{"formula": "Mo(C6H6)2(a) → Mo(C6H6)(a) + C6H6(a) on Mo(110) precovered with 9.1 × 10¹⁴ NH/cm²", "case": "surface cell area 1.75 nm²", "xc": "rev-vdW-DF2", "remark": "the layer has a lower arrangement that the search missed; the barrier may be too high, as the path starts above the reactants' lowest state; the saddle has no imaginary mode on a rigid slab; DFT didn't follow the whole path", "r(Mo···C) of the scissile bond in the transition structure [angstrom]": 2.33, "transition-state net Bader charge of the adsorbate [e]": -0.98, "change in forward activation energy on including zero-point energy [eV]": -0.02}
{"formula": "zinc-blende GaSb", "sg": "F-43m", "case": "Ir atom occupying a Ga lattice site", "xc": "r²SCAN+rVV10 with HSE06 band edges", "remark": "an unsure finite-size correction; spin-orbit coupling matters here, and is left out; less sure for a partly filled d or f shell", "(+1/0) thermodynamic transition level above the valence band edge [eV]": 0.20, "(+1/0) thermodynamic transition level below the conduction band edge [eV]": 0.68, "(0/-1) thermodynamic transition level above the valence band edge [eV]": 0.62, "(0/-1) thermodynamic transition level below the conduction band edge [eV]": 0.26}